DFT results

formula  symmetry  method  bulk modulus K [GPa]  measured
Pd₂Rh₂V  Cmmm  r²SCAN  224  -
Mn₃V  Fm3̄m  r²SCAN  89  -
Al₃NiTh  I4mm  r²SCAN  111  -
Au7P10I  P-31m  r²SCAN  92  -
Zn₂Au₄Mn₂Cs  C2/m  r²SCAN  65  -
LaNiC2  Cmcm  r²SCAN  143  -
Zn₂PdY  Cmcm  r²SCAN  96  -
Cu₄MgSi  F4̄3m  r²SCAN  124  -
CrLiO₂  Fd3̄m  r²SCAN  146  CrLiO2 (R-3m): bulk modulus = 161 GPa
CuNiHf₄  I422  r²SCAN  134  -
KF  Fm3̄m  r2SCAN+rVV10  38  bulk modulus = 29.3 GPa (carobbiite, static compression)
BaZrF6  Cmme  r²SCAN  68  -